| compound | space group | functional | calculated widest band gap in the vicinity of the Fermi level [eV] | calculated energy gap between occupied and unoccupied states [eV] |
|---|---|---|---|---|
| YTeBr | Pmmn | HSE06+D3(BJ) | 1.992 | 1.992 |